Crystal, Space group, Theory, Remark, ΔHf [eV per atom]
CsRbTeF4Br2, I-4m2, DFT-LDA, doubtful: it includes the strain energy of another functional's geometry, -2.15